First-principles data

Crystal; Space group; System; Functional; Remark; Result
cubic GeIn₇IrO₈; F-43m, #216; N at the O position (N_{O}), 16e site at (0.88, 0.88, 0.88), most favorable growth conditions for the defect; r2SCAN with HSE06 band edges; -; defect formation energy at the valence band maximum (q = -1) 2.59 eV
Li4InAsO6; C2; In on Li's site, site 2a at 0 0.67 0, in the growth that favours it most; r2SCAN with HSE06 band edges; further charges may be stable; defect formation energy at the valence band maximum (q = +2) -4.50 eV